First-principles data

compound, space group, case, functional, ΔE_RPBE vs. competing-phase mixture [meV per atom]
HfCo2Bi, "Fm-3m, No. 225", compare: mixture, RPBE against the same mixture relaxed again, 279